First-principles data

- tetragonal Ni<sub>2</sub>CuIn (P4/mmm): HSE03 density of electronic states g(E) within roughly 0.2 eV on either side of the Fermi level 0.252 states/eV per atom, mean Fermi speed 6.251 10⁵ m/s
- trigonal Sn<sub>3</sub>S<sub>2</sub>Se<sub>4</sub> (P-3m1): r²SCAN+rVV10 cell volume per atom 25 Å³/atom
- cubic FrCdCl<sub>3</sub> (Pm-3m): SG4 directional harmonic mean hole mass ⟨1/m<sub>h</sub>*⟩⁻¹ 0.593 m_e, Voigt–Reuss–Hill shear modulus 16.14 GPa, E<sub>Hill</sub> 41.77 GPa, second-order elastic constant C<sub>11</sub> 60.40 GPa, second-order elastic constant C<sub>12</sub> 20.43 GPa
- BaCaAs2 (P-6m2), -1% uniaxial strain along [1-100]: HSEsol+SOC calculated smallest direct gap 1.021 eV, elastic strain energy 0.579 meV atom⁻¹, uniaxial stress (tension positive) -0.609 GPa
- monoclinic AgLiMgO<sub>2</sub> (C2/m): GGA-PBEsol lowest optical-branch frequency at the BZ center (negative for an imaginary mode) 68.11 cm-1
- tetragonal HgBe<sub>4</sub>S<sub>5</sub> (I-4m2): HSE average electron effective mass 0.48 m_e
- hexagonal TlCoCl<sub>3</sub> (P6<sub>3</sub>/mmc), ε<sub>biax</sub> = -1.6% in the (10-10) plane: GGA-PBEsol magnetic moment per atom 0.6 μ_B/atom
- rhombohedral BeCd<sub>3</sub>S<sub>2</sub>Se<sub>2</sub> (R3m), ε<sub>biax</sub> = +1% in the (10-10) plane: PET-MAD-S 1.6 (machine-learned potential) elastic strain energy 1.427 meV atom⁻¹, mean in-plane stress σ<sub>∥</sub> (positive = tensile) 0.928 GPa
- monoclinic PtPdSe<sub>4</sub> (P2<sub>1</sub>/c): HSE calculated band gap E<sub>g</sub> 1.0 eV
- β-SeO<sub>2</sub>, ε<sub>biax</sub> = -0.8% in the (001) plane: r²SCAN+D3(BJ) unit-cell parameter a 5.048 Å, lattice constant b 4.464 Å, c-axis length 7.482 Å, ρ<sub>calc</sub> 4.372 g/cc, mean nearest-neighbour distance 1.684 Å, distance from oxygen to the closest atom in its first coordination shell 1.624 Å [observed: unstrained SeO2 (downeyite, P42/mbc): density 4.161 g/cm³ (X-ray)]
- Na3MnH6 (R-3, #148), -2.4% biaxial strain in the (11-20) plane: GGA-PBEsol lowest optical-branch frequency at the BZ center (negative for an imaginary mode) 92.15 cm-1
- tetragonal Au<sub>2</sub>CdSiTe<sub>4</sub> (I-42m): HSE directional harmonic mean hole mass ⟨1/m<sub>h</sub>*⟩⁻¹ 0.094 m_e
- cubic Ca<sub>2</sub>CdH<sub>6</sub> (Fm-3m): GGA-PBEsol (remark: doubtful: the gap is so narrow that the bands may be inverted) average electron effective mass 0.53 m_e
- cubic HfAuCuIn (F-43m), constrained to the HfPdCuIn lattice: r²SCAN+rVV10 density of electronic states g(E) within roughly 0.2 eV on either side of the Fermi level 0.298 states/eV per atom, mean Fermi speed 7.790 10⁵ m/s
- monoclinic CrCoNi<sub>3</sub> (Cm): GGA-PBEsol calculated band gap E<sub>g</sub> 0.0 eV
- HfZr2C3 (P3m1), +1.6% biaxial strain in the (0001) plane, other dimensions held: HSE calculated band gap E<sub>g</sub> 0.9 eV